Simulation summary

Q: What does r2SCAN give for IrRhPt10 (space group I4/mmm) (at 3 GPa)?
A: The a is 3.903 angstrom, the c-axis lattice parameter is 23.49 angstrom, the crystallographic density Dx is 20.85 g/cc, the average nearest-neighbor distance is 2.736 angstrom, the shortest Rh nearest-neighbour distance is 2.712 angstrom and the distance from Rh to its farthest first-shell neighbor is 2.760 angstrom.

Q: What does r2SCAN give for HfNi2Pt (space group P4/mmm)?
A: The lowest zone-centre optic mode frequency (negative when imaginary) is 111.2 1/cm.

Task: estimate the HSE06 result for MoN4V3 (space group P-6m2).
Answer: heat of formation -1.09 eV/atom

Q: What does PET-OMat-S (machine-learned potential) give for CuNiPtW (space group I-4m2) (remark: without LO-TO splitting)?
A: The ω_max(Γ) is 217 1/cm.

Task: estimate the PBEsol result for Pd2PtSc (space group P4/mmm).
Answer: heat of formation -0.93 eV/atom

Task: estimate the SCAN result for F3PdTl (space group Pm-3m).
Answer: density of electronic states g(E) within roughly 0.4 eV on either side of the Fermi level 0.281 states/eV per atom

Q: What does PET-MAD-S 1.6 (machine-learned potential) give for CdPb4Te5 (space group I4/m)?
A: The volume is 33.7 Å³/atom.

Q: What does LDA give for wurtz-stannite Cu2MgSe4Si (+2.4% uniaxial strain along [010], other dimensions held)?
A: The calculated minimum vertical band gap is 0.664 eV.

Task: estimate the PBEsol result for Al4GaP5 (space group I-4) (-1.6% biaxial strain in the (001) plane) (remark: without LO-TO splitting).
Answer: ω_max(Γ) 446 1/cm

Q: What does r2SCAN give for B3 beryllium sulfide (-1% uniaxial strain along [110])?
A: The lowest zone-centre optic mode frequency (negative when imaginary) is 556.5 1/cm, the lattice thermal conductivity at 300 K, averaged over x, y and z is 152.9 W/(m K) and the Tr(κL)/3 at 300 K with zero isotopic mass variance is 166.3 W/(m K).

Task: estimate the revPBE0 result for TaAs2 (space group C2/m) (remark: doubtful).
Answer: calculated Eg 0.51 eV

Task: estimate the HSE06 result for HfN2Zn (space group I-42d).
Answer: calculated Eg 3.26 eV

Q: What does r2SCAN give for Ba3OS3SeSi (space group R3m)?
A: The εs is 12.9.

Q: What does HSE03 give for RuCoNiAl3 (space group P4mm) (remark: without LO-TO splitting)?
A: The ω_max(Γ) is 413 1/cm.

Q: What does PET-OMat-S (machine-learned potential) give for Cu5Ge (space group R32)?
A: The stiffness matrix element C44 is 41.59 GPa, the Voigt-Reuss-Hill Poisson ratio ν_VRH is 0.358, the speed of sound (longitudinal, polycrystalline) is 4.551 km/s, the transverse wave speed cT in a polycrystalline solid is 2.137 km/s and the θD^el is 309.5 K.

Task: estimate the SevenNet-0 (machine-learned potential) result for K3NaS2 (space group P-4m2).
Answer: stiffness matrix element C11 29.40 GPa, stiffness matrix element C12 21.00 GPa, stiffness matrix element C13 12.80 GPa, stiffness matrix element C33 35.09 GPa and stiffness matrix element C44 -1.27 GPa